First-principles data

Measurements on Co (hcp, P63/mmc) find a work function of 5 eV. We ran RPBE on rescaled PBEsol geometries on the (30-31) surface plane of Co (No. 194) (miscut from (10-10), no reconstruction, short first interlayer spacing on the terrace, lowest-energy step-edge termination (PBEsol), minimum coordination number 8 at Co) (remark: not checked against measurements) and found that its WF is 4.53 eV.

As measured, N1 Ti1 (Fm-3m) has a work function of 4.7 eV. We ran RPBE on rescaled PBEsol geometries on the (2 2 3) surface plane of N1 Ti1 (No. 225) (unreconstructed step vicinal to Ti-terminated (111), second-lowest-energy edge termination in PBEsol at midway chemical potentials, least-coordinated atom Ti with 3 neighbours, 0.33 excess N per step period relative to bulk and terraces) (remark: not checked against measurements) and found that its WF is 4.05 eV.

When Al(111) surface alloy with 25 at.% Mg in the outermost layer is calculated with RPBE (remark: the added element's arrangement is assumed), the WF is 3.63 eV.